{"compound": "HfO2", "space_group": "Pca21", "system": "Si on Hf's site next to Y on Hf's site, in its lowest form at each charge", "method": "DD-r2SCAN", "remark": "not checked against measurements", "relaxation volume ΔV_rel of the -1 charge state, Fermi energy at the valence band edge [Å³]": 9.2, "relaxation volume for q = -1, EF at the CBM [Å³]": 7.4, "dE_f/dε_∥ ((001) biaxial strain, tension positive, charge state -1, EF = E_VBM) [meV/%]": -229, "strain coefficient of the formation energy for uniaxial stress along [100], tension positive, charge state q = -1, EF = VBM [meV/%]": -83}
{"compound": "diamond-cubic germanium", "system": "H at an interstitial site complexed with Ga at a substitutional site, global-minimum configuration found for each charge state", "method": "DD-r2SCAN", "defect relaxation volume for q = 0 [Å³]": 11.0, "biaxial strain coefficient of the formation energy, (001) plane, tensile strain positive, charge state q = 0 [meV/%]": -66, "strain sensitivity of the defect formation energy under [110] uniaxial tensile stress, signed minimum over orientations (q = 0) [meV/%]": -42, "strain derivative of the defect formation energy for uniaxial stress along [110] (tensile strain positive), charge state 0, maximum over defect orientations [meV/%]": -22}
{"compound": "θ-Al2O3", "space_group": "C2/m", "system": "interstitial Sn, in the lowest form on its migration path", "method": "r²SCAN", "remark": "a rival form or path lies close; not checked against measurements", "defect relaxation volume for q = 0 [Å³]": 27.6}
{"compound": "wurtzite aluminum nitride", "system": "Y replacing Al complexed with Mg replacing Al, global-minimum configuration found for each charge state", "method": "r²SCAN", "remark": "not checked against measurements", "defect relaxation volume for q = 0 [Å³]": 16.5, "biaxial strain coefficient of the formation energy, (001) plane, tensile strain positive, charge state q = 0 [meV/%]": -440, "strain sensitivity of the defect formation energy under [100] uniaxial tensile stress, signed minimum over orientations (q = 0) [meV/%]": -161, "strain derivative of the defect formation energy for uniaxial stress along [100] (tensile strain positive), charge state 0, maximum over defect orientations [meV/%]": -149}